With SCAN, we obtain for rhombohedral Hf2IrAgSn2 (space group #160) (-1.6% uniaxial strain along [1-100]) (remark: doubtful) a CBM effective mass of 0.47 mₑ.

With DFT-PBE, we obtain for Ga5P2As2Sb (space group I-4m2) (remark: doubtful: the gap is so narrow that the bands may be inverted) a CBM effective mass of 0.02 mₑ.

Calculations on SrCaO2 (space group P-6m2) with GLLB-SC (remark: doubtful) yield a CBM effective mass of 0.82 mₑ.

Calculations on rhombohedral Sr3V2O8 (space group #166) (+1.2% uniaxial strain along [0001]) with vdW-DF yield a CBM effective mass of 2.32 mₑ.

Calculations on SrZrO3 (space group Pm-3m) (on the lattice of SrTiO3) with revPBE yield a CBM effective mass of 0.44 mₑ.

Calculations on Hf3ZrO8 (space group Amm2) (+0.8% uniaxial strain along [100]) with r2SCAN+rVV10 yield a CBM effective mass of 0.90 mₑ.

Calculations on rhombohedral NaKNb2O6 (space group #146) with DFT-PBEsol yield a CBM effective mass of 0.68 mₑ.

Calculations on orthorhombic Sn2F3I (space group #63) (+0.5% uniaxial strain along [100]) with DFT-PBEsol yield a CBM effective mass of 0.38 mₑ.

Calculations on monoclinic Zn3Sb2S2Cl8 (space group #12) with GLLB-SC yield a CBM effective mass of 0.86 mₑ.

With DFT (LDA), we obtain for rhombohedral ZnSiN2 (space group #166) (+1.8% shear strain between [0001] and [11-20]) a CBM effective mass of 0.40 mₑ.

With optB86b-vdW, we obtain for tetragonal NaScHf2O6 (space group #121) (at 4 GPa) (remark: doubtful) a CBM effective mass of 4.12 mₑ.

Calculations on tetragonal Sr2ScNbO6 (space group #123) with DFT (r2SCAN) (remark: doubtful) yield a CBM effective mass of 0.46 mₑ.